DFT results

- InScO3 (C2/m): SevenNet-0 (machine-learned potential) volume per atom 13.1 A^3/atom